- monoclinic BaNiN3 (space group C2/m): r²SCAN vibrational free energy (50 K) 72 meV/atom, vibrational free energy (100 K) 68 meV/atom, vibrational free energy (200 K) 53 meV/atom, vibrational free energy (298 K) 30 meV/atom, vibrational free energy (600 K) -78 meV/atom, vibrational free energy (1000 K) -274 meV/atom
- monoclinic Fe2C2N3H3F5 (space group C2/c): r²SCAN vibrational free energy (50 K) 134 meV/atom, vibrational free energy (100 K) 133 meV/atom, vibrational free energy (200 K) 124 meV/atom, vibrational free energy (298 K) 109 meV/atom, vibrational free energy (600 K) 34 meV/atom, vibrational free energy (1000 K) -110 meV/atom
- cubic InAl3Sb4 (space group P-43m): r²SCAN+rVV10 vibrational free energy (50 K) 32 meV/atom, vibrational free energy (100 K) 27 meV/atom, vibrational free energy (200 K) 6 meV/atom, vibrational free energy (298 K) -25 meV/atom, vibrational free energy (600 K) -163 meV/atom, vibrational free energy (1000 K) -406 meV/atom
- rhombohedral Ba3NiO4 (space group R-3): r²SCAN+U vibrational free energy (50 K) 39 meV/atom, vibrational free energy (100 K) 35 meV/atom, vibrational free energy (200 K) 17 meV/atom, vibrational free energy (298 K) -12 meV/atom, vibrational free energy (600 K) -139 meV/atom, vibrational free energy (1000 K) -367 meV/atom
- orthorhombic Hg2ZnS3 (space group Cmc2_1): r²SCAN vibrational free energy (50 K) 29 meV/atom, vibrational free energy (100 K) 22 meV/atom, vibrational free energy (200 K) -3 meV/atom, vibrational free energy (298 K) -39 meV/atom, vibrational free energy (600 K) -190 meV/atom, vibrational free energy (1000 K) -451 meV/atom
- Sr3CaO4 (space group Cmmm): r²SCAN vibrational free energy (50 K) 44 meV/atom, vibrational free energy (100 K) 42 meV/atom, vibrational free energy (200 K) 29 meV/atom, vibrational free energy (298 K) 7 meV/atom, vibrational free energy (600 K) -102 meV/atom, vibrational free energy (1000 K) -305 meV/atom
- monoclinic YInS3 (space group P2_1/m): r²SCAN+rVV10 vibrational free energy (50 K) 35 meV/atom, vibrational free energy (100 K) 30 meV/atom, vibrational free energy (200 K) 11 meV/atom, vibrational free energy (298 K) -18 meV/atom, vibrational free energy (600 K) -149 meV/atom, vibrational free energy (1000 K) -383 meV/atom
- full-Heusler Co2FeSi: r²SCAN vibrational free energy (50 K) 47 meV/atom, vibrational free energy (100 K) 46 meV/atom, vibrational free energy (200 K) 37 meV/atom, vibrational free energy (298 K) 18 meV/atom, vibrational free energy (600 K) -80 meV/atom, vibrational free energy (1000 K) -268 meV/atom
- Ca3TeSe2 (space group P-3m1): r²SCAN+rVV10 vibrational free energy (50 K) 26 meV/atom, vibrational free energy (100 K) 22 meV/atom, vibrational free energy (200 K) 1 meV/atom, vibrational free energy (298 K) -31 meV/atom, vibrational free energy (600 K) -174 meV/atom, vibrational free energy (1000 K) -424 meV/atom
- trigonal Ba2SrSb2 (space group P-3m1): r²SCAN+rVV10 vibrational free energy (50 K) 14 meV/atom, vibrational free energy (100 K) 4 meV/atom, vibrational free energy (200 K) -30 meV/atom, vibrational free energy (298 K) -76 meV/atom, vibrational free energy (600 K) -262 meV/atom, vibrational free energy (1000 K) -569 meV/atom
- MgHgSn2P4 (space group I-4): r²SCAN+rVV10 vibrational free energy (50 K) 39 meV/atom, vibrational free energy (100 K) 34 meV/atom, vibrational free energy (200 K) 16 meV/atom, vibrational free energy (298 K) -12 meV/atom, vibrational free energy (600 K) -140 meV/atom, vibrational free energy (1000 K) -368 meV/atom
- monoclinic Ca2VO3(AsO4) (space group Cm): r²SCAN vibrational free energy (50 K) 72 meV/atom, vibrational free energy (100 K) 70 meV/atom, vibrational free energy (200 K) 60 meV/atom, vibrational free energy (298 K) 43 meV/atom, vibrational free energy (600 K) -45 meV/atom, vibrational free energy (1000 K) -216 meV/atom
- orthorhombic CaAgVO4 (space group Pnma): r²SCAN vibrational free energy (50 K) 61 meV/atom, vibrational free energy (100 K) 58 meV/atom, vibrational free energy (200 K) 45 meV/atom, vibrational free energy (298 K) 23 meV/atom, vibrational free energy (600 K) -80 meV/atom, vibrational free energy (1000 K) -273 meV/atom
- orthorhombic BaLaGaO4 (space group P2_12_12_1): r²SCAN vibrational free energy (50 K) 52 meV/atom, vibrational free energy (100 K) 49 meV/atom, vibrational free energy (200 K) 35 meV/atom, vibrational free energy (298 K) 12 meV/atom, vibrational free energy (600 K) -96 meV/atom, vibrational free energy (1000 K) -296 meV/atom
- LaNbO4 (space group I41/a): r²SCAN vibrational free energy (50 K) 63 meV/atom, vibrational free energy (100 K) 61 meV/atom, vibrational free energy (200 K) 49 meV/atom, vibrational free energy (298 K) 30 meV/atom, vibrational free energy (600 K) -65 meV/atom, vibrational free energy (1000 K) -246 meV/atom
- tetragonal Cu2BeGeTe4 (space group I-4): r²SCAN+rVV10 vibrational free energy (50 K) 30 meV/atom, vibrational free energy (100 K) 25 meV/atom, vibrational free energy (200 K) 3 meV/atom, vibrational free energy (298 K) -30 meV/atom, vibrational free energy (600 K) -173 meV/atom, vibrational free energy (1000 K) -421 meV/atom
- orthorhombic PbNi(SeO3)2 (space group Cmc2_1): r²SCAN+U vibrational free energy (50 K) 60 meV/atom, vibrational free energy (100 K) 58 meV/atom, vibrational free energy (200 K) 44 meV/atom, vibrational free energy (298 K) 23 meV/atom, vibrational free energy (600 K) -80 meV/atom, vibrational free energy (1000 K) -272 meV/atom
- cubic ZrTi7N8 (space group Fm-3m): r²SCAN vibrational free energy (50 K) 71 meV/atom, vibrational free energy (100 K) 70 meV/atom, vibrational free energy (200 K) 64 meV/atom, vibrational free energy (298 K) 51 meV/atom, vibrational free energy (600 K) -25 meV/atom, vibrational free energy (1000 K) -180 meV/atom
- hexagonal RuBr3 (space group P6_3/mcm): r²SCAN+rVV10 vibrational free energy (50 K) 26 meV/atom, vibrational free energy (100 K) 20 meV/atom, vibrational free energy (200 K) -3 meV/atom, vibrational free energy (298 K) -38 meV/atom, vibrational free energy (600 K) -188 meV/atom, vibrational free energy (1000 K) -447 meV/atom
- orthorhombic NaAlO2 (space group Pna2_1): r²SCAN vibrational free energy (50 K) 76 meV/atom, vibrational free energy (100 K) 75 meV/atom, vibrational free energy (200 K) 67 meV/atom, vibrational free energy (298 K) 53 meV/atom, vibrational free energy (600 K) -25 meV/atom, vibrational free energy (1000 K) -183 meV/atom
- hexagonal Nd3CuGeS7 (space group P6_3): r²SCAN vibrational free energy (50 K) 37 meV/atom, vibrational free energy (100 K) 33 meV/atom, vibrational free energy (200 K) 17 meV/atom, vibrational free energy (298 K) -10 meV/atom, vibrational free energy (600 K) -135 meV/atom, vibrational free energy (1000 K) -359 meV/atom
- orthorhombic Li3AlSiO5 (space group Pna2_1): r²SCAN vibrational free energy (50 K) 90 meV/atom, vibrational free energy (100 K) 89 meV/atom, vibrational free energy (200 K) 85 meV/atom, vibrational free energy (298 K) 75 meV/atom, vibrational free energy (600 K) 12 meV/atom, vibrational free energy (1000 K) -123 meV/atom
- Y4GeTe4 (space group C2/m): r²SCAN+rVV10 vibrational free energy (50 K) 22 meV/atom, vibrational free energy (100 K) 16 meV/atom, vibrational free energy (200 K) -8 meV/atom, vibrational free energy (298 K) -45 meV/atom, vibrational free energy (600 K) -201 meV/atom, vibrational free energy (1000 K) -467 meV/atom
- BaMn2O4(O2)2 (space group Fddd): r²SCAN vibrational free energy (50 K) 73 meV/atom, vibrational free energy (100 K) 71 meV/atom, vibrational free energy (200 K) 61 meV/atom, vibrational free energy (298 K) 43 meV/atom, vibrational free energy (600 K) -44 meV/atom, vibrational free energy (1000 K) -214 meV/atom
- triclinic TeSe3O (space group P1): r²SCAN+rVV10 vibrational free energy (50 K) 33 meV/atom, vibrational free energy (100 K) 27 meV/atom, vibrational free energy (200 K) 3 meV/atom, vibrational free energy (298 K) -31 meV/atom, vibrational free energy (600 K) -176 meV/atom, vibrational free energy (1000 K) -428 meV/atom
- 3R-MoSe2 (space group R3m): r²SCAN+rVV10 vibrational free energy (50 K) 38 meV/atom, vibrational free energy (100 K) 35 meV/atom, vibrational free energy (200 K) 20 meV/atom, vibrational free energy (298 K) -5 meV/atom, vibrational free energy (600 K) -124 meV/atom, vibrational free energy (1000 K) -340 meV/atom
- monoclinic KBiP2Se6 (space group P2_1): r²SCAN+rVV10 vibrational free energy (50 K) 30 meV/atom, vibrational free energy (100 K) 24 meV/atom, vibrational free energy (200 K) 0.0 meV/atom, vibrational free energy (298 K) -35 meV/atom, vibrational free energy (600 K) -185 meV/atom, vibrational free energy (1000 K) -442 meV/atom
- monoclinic SrRh2(SeO3)4 (space group P2/m): r²SCAN vibrational free energy (50 K) 68 meV/atom, vibrational free energy (100 K) 67 meV/atom, vibrational free energy (200 K) 57 meV/atom, vibrational free energy (298 K) 39 meV/atom, vibrational free energy (600 K) -49 meV/atom, vibrational free energy (1000 K) -221 meV/atom
- orthorhombic K2CdSn (space group Cmcm): r²SCAN vibrational free energy (50 K) 14 meV/atom, vibrational free energy (100 K) 4 meV/atom, vibrational free energy (200 K) -30 meV/atom, vibrational free energy (298 K) -76 meV/atom, vibrational free energy (600 K) -263 meV/atom, vibrational free energy (1000 K) -571 meV/atom
- trigonal BaMgVF6 (space group P-31c): r²SCAN+U vibrational free energy (50 K) 48 meV/atom, vibrational free energy (100 K) 45 meV/atom, vibrational free energy (200 K) 31 meV/atom, vibrational free energy (298 K) 8 meV/atom, vibrational free energy (600 K) -101 meV/atom, vibrational free energy (1000 K) -304 meV/atom
- tetragonal LaAgMo2O8 (space group I-4): r²SCAN vibrational free energy (50 K) 64 meV/atom, vibrational free energy (100 K) 61 meV/atom, vibrational free energy (200 K) 48 meV/atom, vibrational free energy (298 K) 27 meV/atom, vibrational free energy (600 K) -75 meV/atom, vibrational free energy (1000 K) -264 meV/atom
- tetragonal BaCu2S2 (space group I4/mmm): r²SCAN vibrational free energy (50 K) 26 meV/atom, vibrational free energy (100 K) 20 meV/atom, vibrational free energy (200 K) -4 meV/atom, vibrational free energy (298 K) -39 meV/atom, vibrational free energy (600 K) -191 meV/atom, vibrational free energy (1000 K) -451 meV/atom